HSE06 hybrid DFT run on kesterite Ag2ZnGeS4 in I-4, No. 82 finished: lowest optical phonon at the zone centre (negative if imaginary) = 37.33 cm⁻¹
r2SCAN+D3(BJ) run on SeTe2 in P1, +0.5% biaxial strain in the (001) plane finished: lowest optical phonon at the zone centre (negative if imaginary) = 46.08 cm⁻¹
PET-OMat-S (machine-learned potential) run on BaPtSO6 in P312, No. 149 finished: lowest optical phonon at the zone centre (negative if imaginary) = 85.21 cm⁻¹
DFT (PBEsol) run on SrMg3SnN4 in Cm finished: lowest optical phonon at the zone centre (negative if imaginary) = 57.71 cm⁻¹
PET-OMat-S+D3(BJ) (machine-learned potential) run on BeCd3Se2Te2 in Pmm2, No. 25 finished: lowest optical phonon at the zone centre (negative if imaginary) = 23.83 cm⁻¹
SevenNet-0+D3(BJ) (machine-learned potential) run on zinc telluride in P6_422, No. 181, (11-20) biaxial strain, ε = -1.2% finished: lowest optical phonon at the zone centre (negative if imaginary) = 27.60 cm⁻¹
DFT (PBEsol) run on WAl5 in R32, No. 155, ε = +3.6% along [1-100], all other strain components zero finished: lowest optical phonon at the zone centre (negative if imaginary) = 136.5 cm⁻¹
r2SCAN meta-GGA run on Ca2Mg3Pd2 in C2/m, No. 12 finished: lowest optical phonon at the zone centre (negative if imaginary) = 75.88 cm⁻¹